Simulation summary

compound; symmetry; case; method; remark; energy barrier for migration parallel to [100] [eV]; Em in the (001) plane [eV]; migration barrier in all three dimensions [eV]; solution energy at the highest saddle point, relative to bulk In [eV]; ΔE (true interstitial − most stable form, on a host atom's site) [eV]; Em for the direct interstitial mechanism, solute never residing on a host site [eV]
C1 N1 Ti2; I4_1/amd; diffusion of interstitial In, ordered phase of the alloy; r2SCAN; not checked against measurements; 1.79; 1.98; 2.18; 14.63; 1.18; 0.60